Computed values

[DFT-r2SCAN] Ni8 P2 S1 (No. 12): interband part of Im ε(ω) at a photon energy of 0.5 eV = 63, interband part of Im ε(ω) at a photon energy of 0.75 eV = 50, interband part of Im ε(ω) at a photon energy of 1 eV = 43, interband part of Im ε(ω) at a photon energy of 1.25 eV = 34, interband part of Im ε(ω) at a photon energy of 1.5 eV = 27, interband part of Im ε(ω) at a photon energy of 2 eV = 19
[DFT-r2SCAN] ZrTa2C2 (Immm): interband part of Im ε(ω) at a photon energy of 3 eV = 15, interband part of Im ε(ω) at a photon energy of 5 eV = 12
[DFT-r2SCAN] As1 Ca1 Zr1 (No. 129): interband part of Im ε(ω) at a photon energy of 3 eV = 11, interband part of Im ε(ω) at a photon energy of 5 eV = 7.0
[DFT-r2SCAN] FeCo2Ir (Fm-3m): interband part of Im ε(ω) at a photon energy of 3 eV = 20, interband part of Im ε(ω) at a photon energy of 5 eV = 6.6
[DFT-r2SCAN] As2 Ca1 Ni1 (No. 139): interband part of Im ε(ω) at a photon energy of 0.5 eV = 133, interband part of Im ε(ω) at a photon energy of 0.75 eV = 40, interband part of Im ε(ω) at a photon energy of 1 eV = 18, interband part of Im ε(ω) at a photon energy of 1.25 eV = 15, interband part of Im ε(ω) at a photon energy of 1.5 eV = 11, interband part of Im ε(ω) at a photon energy of 2 eV = 8.8
[DFT-r2SCAN] Al1 Ca1 In1 (No. 62): interband part of Im ε(ω) at a photon energy of 3 eV = 16, interband part of Im ε(ω) at a photon energy of 5 eV = 4.3
[DFT-r2SCAN] Ir5 Mg1 Ti4 (No. 123): interband part of Im ε(ω) at a photon energy of 0.5 eV = 79, interband part of Im ε(ω) at a photon energy of 0.75 eV = 27, interband part of Im ε(ω) at a photon energy of 1 eV = 25, interband part of Im ε(ω) at a photon energy of 1.25 eV = 24, interband part of Im ε(ω) at a photon energy of 1.5 eV = 21, interband part of Im ε(ω) at a photon energy of 2 eV = 23
[DFT-r2SCAN] Mn1 Ru2 Zr1 (No. 123): interband part of Im ε(ω) at a photon energy of 3 eV = 23, interband part of Im ε(ω) at a photon energy of 5 eV = 13
[r²SCAN+rVV10] Ge1 La4 Te3 (No. 139): interband part of Im ε(ω) at a photon energy of 0.5 eV = 8.3, interband part of Im ε(ω) at a photon energy of 0.75 eV = 4.2, interband part of Im ε(ω) at a photon energy of 1 eV = 2.7, interband part of Im ε(ω) at a photon energy of 1.25 eV = 4.6, interband part of Im ε(ω) at a photon energy of 1.5 eV = 6.9, interband part of Im ε(ω) at a photon energy of 2 eV = 7.1
[r²SCAN+rVV10] Ir1 La5 Se4 (No. 139): interband part of Im ε(ω) at a photon energy of 0.5 eV = 56, interband part of Im ε(ω) at a photon energy of 0.75 eV = 27, interband part of Im ε(ω) at a photon energy of 1 eV = 11, interband part of Im ε(ω) at a photon energy of 1.25 eV = 6.4, interband part of Im ε(ω) at a photon energy of 1.5 eV = 5.2, interband part of Im ε(ω) at a photon energy of 2 eV = 4.5
[DFT-r2SCAN] Al1 Ga1 Mo1 (No. 2): interband part of Im ε(ω) at a photon energy of 0.5 eV = 38, interband part of Im ε(ω) at a photon energy of 0.75 eV = 34, interband part of Im ε(ω) at a photon energy of 1 eV = 25, interband part of Im ε(ω) at a photon energy of 1.25 eV = 22, interband part of Im ε(ω) at a photon energy of 1.5 eV = 22, interband part of Im ε(ω) at a photon energy of 2 eV = 22
[DFT-r2SCAN] Sc4RuRh3 (I4/mmm): interband part of Im ε(ω) at a photon energy of 0.5 eV = 71, interband part of Im ε(ω) at a photon energy of 0.75 eV = 58, interband part of Im ε(ω) at a photon energy of 1 eV = 44, interband part of Im ε(ω) at a photon energy of 1.25 eV = 27, interband part of Im ε(ω) at a photon energy of 1.5 eV = 19, interband part of Im ε(ω) at a photon energy of 2 eV = 10
[DFT-r2SCAN] Rh2GaAl (P4/mmm): interband part of Im ε(ω) at a photon energy of 3 eV = 12, interband part of Im ε(ω) at a photon energy of 5 eV = 5.0
[DFT-r2SCAN] Au3 Ge4 La2 Zn1 (No. 115): interband part of Im ε(ω) at a photon energy of 3 eV = 15, interband part of Im ε(ω) at a photon energy of 5 eV = 6.6
[DFT-r2SCAN] B1 Ba2 Ga1 Pt6 (No. 166): interband part of Im ε(ω) at a photon energy of 0.5 eV = 26, interband part of Im ε(ω) at a photon energy of 0.75 eV = 26, interband part of Im ε(ω) at a photon energy of 1 eV = 23, interband part of Im ε(ω) at a photon energy of 1.25 eV = 26, interband part of Im ε(ω) at a photon energy of 1.5 eV = 28, interband part of Im ε(ω) at a photon energy of 2 eV = 18
[DFT-r2SCAN] ZrCuP (I4/mmm): interband part of Im ε(ω) at a photon energy of 3 eV = 13, interband part of Im ε(ω) at a photon energy of 5 eV = 10
[DFT-r2SCAN] Pd4 Se8 Sn1 (No. 216): interband part of Im ε(ω) at a photon energy of 0.5 eV = 36, interband part of Im ε(ω) at a photon energy of 0.75 eV = 43, interband part of Im ε(ω) at a photon energy of 1 eV = 26, interband part of Im ε(ω) at a photon energy of 1.25 eV = 17, interband part of Im ε(ω) at a photon energy of 1.5 eV = 7.4, interband part of Im ε(ω) at a photon energy of 2 eV = 14
[DFT-r2SCAN] Co2 Fe1 Ni1 (No. 123): interband part of Im ε(ω) at a photon energy of 3 eV = 18, interband part of Im ε(ω) at a photon energy of 5 eV = 4.8
[DFT-r2SCAN] Mg3 Sc3 Zn2 (No. 160): interband part of Im ε(ω) at a photon energy of 0.5 eV = 79, interband part of Im ε(ω) at a photon energy of 0.75 eV = 42, interband part of Im ε(ω) at a photon energy of 1 eV = 30, interband part of Im ε(ω) at a photon energy of 1.25 eV = 22, interband part of Im ε(ω) at a photon energy of 1.5 eV = 18, interband part of Im ε(ω) at a photon energy of 2 eV = 18
[DFT-r2SCAN] Li5 Sc1 Sn6 (No. 10): interband part of Im ε(ω) at a photon energy of 0.5 eV = 71, interband part of Im ε(ω) at a photon energy of 0.75 eV = 60, interband part of Im ε(ω) at a photon energy of 1 eV = 45, interband part of Im ε(ω) at a photon energy of 1.25 eV = 39, interband part of Im ε(ω) at a photon energy of 1.5 eV = 35, interband part of Im ε(ω) at a photon energy of 2 eV = 22
[DFT-r2SCAN] Ca3 In12 Sc1 (No. 123): interband part of Im ε(ω) at a photon energy of 3 eV = 7.4, interband part of Im ε(ω) at a photon energy of 5 eV = 5.1
[DFT-r2SCAN] Hf1 Ti2 (No. 191): interband part of Im ε(ω) at a photon energy of 0.5 eV = 21, interband part of Im ε(ω) at a photon energy of 0.75 eV = 56, interband part of Im ε(ω) at a photon energy of 1 eV = 53, interband part of Im ε(ω) at a photon energy of 1.25 eV = 34, interband part of Im ε(ω) at a photon energy of 1.5 eV = 26, interband part of Im ε(ω) at a photon energy of 2 eV = 28
[DFT-r2SCAN] LaBi2O6 (P-31m): interband part of Im ε(ω) at a photon energy of 0.5 eV = 0.03, interband part of Im ε(ω) at a photon energy of 0.75 eV = 1.5, interband part of Im ε(ω) at a photon energy of 1 eV = 1.2, interband part of Im ε(ω) at a photon energy of 1.25 eV = 0.23, interband part of Im ε(ω) at a photon energy of 1.5 eV = 0.01, interband part of Im ε(ω) at a photon energy of 2 eV = 0.00
[DFT-r2SCAN] TiAuSi (Pnma): interband part of Im ε(ω) at a photon energy of 3 eV = 14, interband part of Im ε(ω) at a photon energy of 5 eV = 11